Simulation summary

crystal & system & theory & Φ at 0.6 adsorbates per nm² [eV] & q_Bader per adsorbate (average, 0.6 nm⁻²) [e] & Φ at 7.6 adsorbates per nm² [eV] & q_Bader per adsorbate (average, 7.6 nm⁻²) [e] & Φ at 10.2 adsorbates per nm² [eV] & q_Bader per adsorbate (average, 10.2 nm⁻²) [e] \\
\hline
IrSi(011) (axes b < a < c), Si-terminated, with an atomic H adlayer & 1.57 nm² cell & rev-vdW-DF2 & 4.90 & -0.07 & 5.07 & -0.35 & 5.08 & -0.35 \\